First-principles data

oxygen vacancy in an O-rich Mo(110)/a-Al₂O₃/Mo(110) stack (6.2 additional O per nm²), 1.2 Å from the outermost electrode layer at interface 2, site with 1 Al + 3 Mo nearest neighbours, areal density 8.9×10¹³ cm⁻² | DFT (PBEsol) (remark: one site in one model; only its sign was checked against measurements) | shift in electron barrier height (positive if the EWF increases): -0.05 eV
one Au adatom on freestanding perfect h-BN monolayer with the in-plane lattice expanded by 2% biaxially, transition-state structure for through-plane migration across the sheet | r2SCAN+rVV10 | energy required to deform the sheet: 11.29 eV
SiO₂-covered Si(110), O atom (bonded to 1 H at 0.97 Å and 2 Si at 1.74 to 1.87 Å; bonded to the added H; 1.0 Å into the amorphous SiO2 from the interface) at interstitial H (charge +1; 1.2 Å into the amorphous SiO2 from the interface) in a stack | HSE06 ΔSCF (remark: atoms' shifts narrowly missed their lab check; one small model of the interface) | O 1s XPS peak shift toward higher binding energy from the average position inside the amorphous SiO₂ before the defect is introduced: 2.45 eV
β-Si₃N₄(0001) (6.0 NH₂/nm², 6.0 NH/nm²), F atom (in F5W; bonded to W; F-W 1.90 Å; one of 4 alike) of the adsorbed product of the step N-H* + WF6 → N-WF5* + HF, 0.67 nm⁻² coverage | PBEsol ΔSCF on r2SCAN+rVV10 geometries (remark: not checked against measurements; the product may have lower forms) | chemical shift ΔE_b of the fluorine 1s binding energy relative to fluorine bonded to tungsten in WF₆ vapour: -4.93 eV
NH₂(ads) → NH(ads) + H(ads) on the Rh(211) surface | harmonic transition-state theory on RPBE//rev-vdW-DF2 | log10 k_f(200 °C) in s⁻¹: 0.1 | log10 k_f(300 °C) in s⁻¹: 2.4 | log10 k_f(400 °C) in s⁻¹: 4.0 | log10 of the reverse rate coefficient in s⁻¹ per surface site at 300 °C, for unit coverages of the reacting species: 4.4
elementary step BH₂N(C(CH₃)(NCH₃))(CH₃)* → BH₂* + Me-amd* on the (111) surface of iridium, Me-amd: N,N'-dimethylacetamidinate | harmonic transition-state theory on optB88-vdW//rev-vdW-DF2 (remark: the same calculation in rev-vdW-DF2 missed its lab check on barriers; a bond is so stretched that an adsorbate may be little more than its pieces; only an estimate, as no saddle converged; further bonds break past the saddle) | log10 k_f(200 °C) in s⁻¹: 6.0 | log10 k_f(300 °C) in s⁻¹: 7.4 | log10 k_f(400 °C) in s⁻¹: 8.4
reaction MoCl5(g) + 2 SiHCl3(g) + 9/2 H2(g) → MoSi2(s) + 11 HCl(g) | optB88-vdW//rev-vdW-DF2 (remark: this method missed its lab check, putting depositions too far uphill) | electronic reaction energy ΔE_r: 4.64 eV | thermodynamic driving force as ΔG of reaction at 200 °C, each gas at 1 bar: 2.35 eV | thermodynamic driving force as ΔG of reaction at 300 °C, each gas at 1 bar: 1.88 eV | thermodynamic driving force as ΔG of reaction at 400 °C, each gas at 1 bar: 1.41 eV
Ag5/Ta(110), unreacted on the surface | RPBE (remark: the same calculation in r2SCAN+rVV10 missed its lab check) | energy of the heaped or upright form less the flat-lying form: 1.12 eV
CH₃C(CH₂)(CH₃)NH₂(ads) → CH₃C(CH)(CH₃)NH₂(ads) + H(ads) on the Mo(110) surface | RPBE//rev-vdW-DF2 (remark: not checked against measurements) | reaction energy E_rxn, non-interacting separate adsorbates: -0.49 eV
polar orthorhombic HfO₂ with Ce substituting for 6.25% of the cations, (111)-oriented film at +3% epitaxial strain, biaxial, one Hf₃₀Ce₂O₆₄ special quasirandom structure, uniform switching through the Pbcm phase, oxygen ions passing through the cation planes | HSE06 on r2SCAN+rVV10 geometries (remark: not checked against measurements) | polarization switching barrier: 213.7 meV per formula unit
diamond cubic silicon (#227), point defect Hfᵢ, charge +1, spin 3/2, about Td symmetry, nucleus: Si with 4 Si at 2.34 to 2.36 Å, 4.54 Å from the atom with the most spin, mean of 12 alike | hybrid DFT (HSE06) (remark: the isotropic part lacks core polarization) | ²⁹Si isotropic hyperfine coupling constant: -5.07 MHz | ²⁹Si dipolar hyperfine coupling T (A∥ = a_iso + 2T): -0.09 MHz
niobium disilicide (#180), substitutional H (H_Si) in the off-centre configuration | RPBE + defect scattering theory (remark: not checked against measurements; another form has nearly the same energy) | Δρ_0,avg/c in the dilute limit: 38.7 μΩ cm per at.%